AuPS2 [Cm], +2.4% uniaxial strain along [001] by rVV10 => softest optical mode frequency at q = 0 (negative if unstable) 83.74 cm⁻¹
ZrTi2Pt3Si3 [P3m1, trigonal], +1% biaxial strain in the (0001) plane by GGA-PBEsol (remark: without LO-TO splitting) => ω_max(Γ) 333 cm⁻¹
Be4Se3O [P-43m, cubic], +1% uniaxial strain along [110] by GGA-PBEsol => softest optical mode frequency at q = 0 (negative if unstable) 143.0 cm⁻¹, orientationally averaged electronic relative permittivity εr,∞ 6.183, long-wavelength refractive index n∞ averaged over polarisation directions 2.487
BaRhCoAs2 [F222, orthorhombic] by r²SCAN => volume per atom 20.4 Å³/atom
ZnCd3SSe2Te [Cm, monoclinic], +3% uniaxial strain along [010] by GGA-PBEsol => volume per atom 27.2 Å³/atom
In5AlP6 [R3, rhombohedral] by MS-B86bl (remark: doubtful: it includes the strain energy of another functional's geometry) => enthalpy of formation -0.28 eV/atom
ordered BCl1.5I1.5 [P-6, hexagonal], at 1 GPa by HSE06+D3 (remark: without LO-TO splitting) => ω_max(Γ) 949 cm⁻¹
TaV3Nb2Ru2 [Fmmm] by GGA-PBEsol => volume per atom 14.7 Å³/atom
CaZnAsH [R-3m, rhombohedral] by GGA-PBEsol => Debye temperature from elastic constants 403.8 K
Ca3FeCu2O6 [C2/m, monoclinic] by PBEsol+SOC (remark: doubtful: it includes the strain energy of another functional's geometry) => energy relative to the composition-weighted average of CaCuO2 and CaFeO2 in their P4/mmm forms -25.72 meV per atom
InGa3Sb3As [Pmm2, orthorhombic] by HSEsol+SOC (remark: doubtful: so small a gap may close between the k-points) => calculated Eg 0.07 eV
AgCu2InS4 [I-42m] by PET-OMat-S (machine-learned potential) => isotropic shear modulus μ (Hill approximation) 15.39 GPa, aggregate Young's modulus Y (VRH) 42.92 GPa, single-crystal elastic constant C11 79.24 GPa, single-crystal elastic constant C12 62.85 GPa, single-crystal elastic constant C13 62.59 GPa, single-crystal elastic constant C33 76.59 GPa